r2SCAN+rVV10 run on HNEt2 adsorbed on hydroxylated monoclinic HfO2(-111), with 2.3 terminal OH and 2.3 bridging OH per nm², associative (non-dissociative) adsorption at 0.76 nm⁻² finished: shortest bond from adsorbate N to surface Hf = 2.44 angstrom, smallest H-acceptor separation among adsorbate-donated N-H···O hydrogen bonds = 1.91 angstrom, largest-magnitude change in C-N bond length on adsorption (signed) = 0.037 angstrom, largest-magnitude change in C-H bond length on adsorption (signed) = -0.018 angstrom, largest-magnitude change in N-H bond length on adsorption (signed) = 0.015 angstrom